Within r2SCAN, Ba<sub>2</sub>NiSi [P-6m2] is found to have an enthalpy of formation of -0.31 eV/atom. Within HSE06+D3, Cs3Cd2Cl7 [I4/mmm] is found to have a magnetization M of 0.00 μ_B/atom. Within the study of a defect (r2SCAN, against HSE06's band edges), zirconium on the tantalum site (ZrTa) in Pb<sub>3</sub>Ta<sub>4</sub>O<sub>13</sub> [R3m] is found to have a defect formation energy at mid-gap under the most favorable growth conditions of 0.08 eV. Ni4Sb [C2/m] was studied in r2SCAN (remark: the magnetic order is undecided), where its E(lowest non-FM order) − E(FM) equals 0.0 meV per magnetic atom.